Computed values

We ran HSE06 on r2SCAN geometries on an O atom (bonded to 3 In and 1 Zn; 2.53 Å from the defect) at an O vacancy (charge +2; the missing O was bonded to 3 In and 1 Zn; nearest metals Zn at 2.1 Å, In at 2.4 Å, In at 2.7 Å, In at 2.8 Å and Ga at 3.2 Å) in a-In–Ga–Zn–O with cation ratio In:Ga:Zn = 4:1:1 (remark: such values missed their lab check; a learned potential made the glass; includes a lasting rearrangement of the glass) and found that its C_Q (e²qQ/h) of ¹⁷O is 1.38 MHz.

We ran r²SCAN on an O atom (bonded to 2 In and 1 Ga; 3.88 Å from the defect) at an O vacancy holding two H (charge 0; as two H on metals; the missing O was bonded to 3 In; nearest metals In at 1.7 Å, In at 2.3 Å, In at 2.3 Å, In at 3.1 Å and In at 3.6 Å) in amorphous In-Ga-Zn oxide (In:Ga:Zn = 10:1:1) (remark: such values missed their lab check; a learned potential made the glass) and found that its C_Q (e²qQ/h) of ¹⁷O is 5.84 MHz and its quadrupole asymmetry parameter η is 0.23.

When an O atom (bonded to 1 In and 3 Zn; 2.46 Å from the defect) at interstitial H (charge -1; as H on metal; nearest metals Zn at 1.6 Å, Ga at 1.7 Å, Zn at 3.0 Å, Zn at 3.2 Å and Ga at 3.3 Å) in InGaZnO4 in the amorphous state is calculated with HSE06 on r2SCAN geometries (remark: such values missed their lab check; a learned potential made the glass; usually not the lowest form at this charge), the C_Q (e²qQ/h) of ¹⁷O is 2.34 MHz.

When an O atom (of a hydroxyl; neighbours Zn at 2.04 Å (which has 5 O), Zn at 2.05 Å (4 O), In at 2.14 Å (5 O); H at 0.991 Å; 0.99 Å from the defect) at interstitial H (charge +1; as a hydroxyl; nearest metals In at 2.5 Å, Zn at 2.5 Å, Zn at 2.5 Å, Zn at 2.7 Å and In at 2.8 Å) in amorphous In-Ga-Zn oxide (In:Ga:Zn = 1:1:4) is calculated with LAK on r2SCAN geometries (remark: such values missed their lab check; a learned potential made the glass; includes a lasting rearrangement of the glass; the sign means little, as η is near 1), the C_Q (e²qQ/h) of ¹⁷O is -4.63 MHz and the quadrupole asymmetry parameter η is 0.92.

We ran HSE06 on r2SCAN geometries on an O atom (bonded to 1 In and 3 Zn; 3.29 Å from the defect) at an O vacancy (charge 0; the missing O was bonded to 4 Zn; nearest metals Zn at 1.5 Å, Zn at 1.8 Å, Zn at 2.0 Å, Zn at 2.4 Å and Zn at 3.2 Å) in a-InZnO (In:Zn = 1:5) (remark: such values missed their lab check; a learned potential made the glass) and found that its C_Q (e²qQ/h) of ¹⁷O is -3.01 MHz.

When an O atom (of a hydroxyl; neighbours In at 2.23 Å (which has 5 O), In at 2.26 Å (6 O), In at 2.31 Å (5 O); H at 0.995 Å; 1.0 Å from the defect) at interstitial H (charge +1; as a hydroxyl; nearest metals In at 2.6 Å, In at 2.6 Å, In at 2.7 Å, Ga at 2.8 Å and In at 3.0 Å) in a-In–Ga–Zn–O with cation ratio In:Ga:Zn = 4:2:3 is calculated with r²SCAN (remark: such values missed their lab check; a learned potential made the glass), the C_Q (e²qQ/h) of ¹⁷O is -4.43 MHz and the quadrupole asymmetry parameter η is 0.32.

When an O atom (bonded to 2 In, 1 Ga and 1 Zn; 2.53 Å from the defect) at an O vacancy (charge +2; the missing O was bonded to 2 In and 2 Zn; nearest metals Zn at 1.8 Å, Zn at 2.1 Å, In at 2.3 Å, In at 2.7 Å and Ga at 3.3 Å) in a-In–Ga–Zn–O with cation ratio In:Ga:Zn = 2:1:1 is calculated with r²SCAN (remark: such values missed their lab check; a learned potential made the glass; includes a lasting rearrangement of the glass), the C_Q (e²qQ/h) of ¹⁷O is -1.71 MHz and the quadrupole asymmetry parameter η is 0.68.

When an O atom (of a hydroxyl; neighbours Ga at 1.90 Å (which has 5 O), Ga at 2.00 Å (6 O); H at 0.963 Å; 0.96 Å from the defect) at interstitial H (charge -1; as a hydroxyl; nearest metals Ga at 2.4 Å, Ga at 2.4 Å, Ga at 2.5 Å, In at 2.7 Å and In at 2.9 Å) in amorphous In-Ga-Zn oxide (In:Ga:Zn = 1:4:1) is calculated with LAK on r2SCAN geometries (remark: such values missed their lab check; a learned potential made the glass; metals trap two of the electrons, and in HSE06 such forms are almost never as stable as charge +1; includes a lasting rearrangement of the glass; the sign means little, as η is near 1), the C_Q (e²qQ/h) of ¹⁷O is 7.50 MHz and the quadrupole asymmetry parameter η is 0.91.

We ran LAK on r2SCAN geometries on an O atom (bonded to 2 In, 1 Ga and 1 Zn at 1.93 to 2.30 Å) in a-In–Ga–Zn–O with cation ratio In:Ga:Zn = 1:1:2 (defect-free, quenched sample 5) (remark: such values missed their lab check; a learned potential made the glass) and found that its C_Q (e²qQ/h) of ¹⁷O is -2.06 MHz.

When an O atom (bonded to 3 In; 3.78 Å from the defect) at an O vacancy holding one H (charge -1; as H on metal; the missing O was bonded to 3 In; nearest metals In at 1.8 Å, In at 2.0 Å, In at 2.5 Å, Zn at 2.6 Å and In at 3.6 Å) in a-In–Ga–Zn–O with cation ratio In:Ga:Zn = 3:1:1 is calculated with r²SCAN (remark: such values missed their lab check; a learned potential made the glass; metals trap two of the electrons, and in HSE06 such forms are almost never as stable as charge +1), the C_Q (e²qQ/h) of ¹⁷O is 4.50 MHz and the quadrupole asymmetry parameter η is 0.67.

When an O atom (bonded to 2 In and 2 Zn; 2.90 Å from the defect) at an O vacancy (charge +2; the missing O was bonded to 2 In and 1 Zn; nearest metals In at 2.3 Å, In at 2.4 Å, Zn at 2.8 Å, In at 2.8 Å and In at 3.1 Å) in a-In–Ga–Zn–O with cation ratio In:Ga:Zn = 2:1:2 is calculated with HSE06 on r2SCAN geometries (remark: such values missed their lab check; a learned potential made the glass), the C_Q (e²qQ/h) of ¹⁷O is 3.49 MHz.

When an O atom (bonded to 2 In and 1 Ga; 3.16 Å from the defect) at an O vacancy holding one H (charge +1; as H on metal; the missing O was bonded to 3 In; nearest metals In at 2.0 Å, In at 2.2 Å, In at 2.5 Å, Ga at 3.4 Å and In at 3.4 Å) in a-InGaO (In:Ga = 1:1) is calculated with HSE06 on r2SCAN geometries (remark: such values missed their lab check; a learned potential made the glass; the sign means little, as η is near 1), the C_Q (e²qQ/h) of ¹⁷O is 5.24 MHz.

When an O atom (bonded to 3 Ga; 3.42 Å from the defect) (the lower in coupling of 2 such) at an O vacancy holding one H (charge +1; as H on metal; the missing O was bonded to 2 Ga and 1 Zn; nearest metals Ga at 1.9 Å, Ga at 2.0 Å, Ga at 3.2 Å, Ga at 3.3 Å and Zn at 3.5 Å) in amorphous Ga-Zn oxide (Ga:Zn = 5:1) is calculated with LAK on r2SCAN geometries (remark: such values missed their lab check; a learned potential made the glass), the C_Q (e²qQ/h) of ¹⁷O is 5.07 MHz.

When an O atom (bonded to 4 Zn; 2.77 Å from the defect) at interstitial H (charge +1; as a hydroxyl; nearest metals Ga at 2.3 Å, Zn at 2.3 Å, Ga at 2.4 Å, Ga at 2.6 Å and Zn at 2.8 Å) in a-GaZnO (Ga:Zn = 1:1) is calculated with HSE06 on r2SCAN geometries (remark: such values missed their lab check; a learned potential made the glass), the C_Q (e²qQ/h) of ¹⁷O is -2.94 MHz.

We ran r²SCAN on an O atom (bonded to 2 In and 2 Zn at 2.00 to 2.21 Å) in a-In–Ga–Zn–O with cation ratio In:Ga:Zn = 3:1:2 (defect-free, quenched sample 5) (remark: such values missed their lab check; a learned potential made the glass) and found that its C_Q (e²qQ/h) of ¹⁷O is 2.34 MHz and its quadrupole asymmetry parameter η is 0.27.

We ran LAK on r2SCAN geometries on an O atom (bonded to 4 Zn; 2.55 Å from the defect) at interstitial H (charge -1; as H on metal; nearest metals Zn at 1.7 Å, Zn at 1.7 Å, Zn at 2.6 Å, Zn at 2.6 Å and Zn at 2.7 Å) in a-InZnO (In:Zn = 1:3) (remark: such values missed their lab check; a learned potential made the glass; usually not the lowest form at this charge) and found that its C_Q (e²qQ/h) of ¹⁷O is -1.30 MHz.